At the GGA-PBE level, the neutral V_O defect (next to 2 Hf and 1 Ti) in monoclinic ordered Hf0.5Ti0.5O2 [P21/m] (24-atom cell, from the pure elements) shows a formation energy of 5.31 eV.
According to GGA-PBE, the (100) face of MnP-type nickel germanide (10.5 Å film) (remark: doubtful: it includes the strain energy of another functional's geometry) has a surface energy of 1.61 J/m².
At the PET-MAD-S 1.6 (machine-learned potential) level, the P_N defect in WC-type niobium nitride (1 in 18) shows a substitution energy of 2.87 eV.
According to GGA-PBEsol, the (001) face of scheelite-type lead molybdate (9.0 Å film) has a surface energy of 0.31 J/m².
At the MACE-MPA-0 (machine-learned potential) level, cubic CdNi4O8Zn [F-43m] shows a highest zone-centre vibration of the computed cell of 607.8 cm⁻¹.
According to PET-OMAD-S (machine-learned potential), the (110) face of tetragonal ordered W0.5Mo0.5Si2 [P4/mmm] (6.8 Å film) has a surface energy of 2.25 J/m².
At the PBEsol+D3(BJ) level, a sheet of BiSb3SeTe5 [Cm] (1 layer) shows an ionization potential of 4.88 eV.
At the r²SCAN level, the N_S defect in 2H-tungsten disulfide (under +2% of biaxial strain in the (0001) plane, 1 in 16) (remark: doubtful: it includes the strain energy of another functional's geometry) shows a substitution energy of 1.59 eV.